Q: What does DFT (PBEsol) give for trigonal Ta3Co3Cu4 [P3m1]?
A: The ΔHf is 0.29 eV per atom.

Task: estimate the WC result for PbCd4S3Se2 [I4mm] (remark: doubtful: it includes the strain energy of another functional's geometry).
Answer: ΔHf -0.53 eV per atom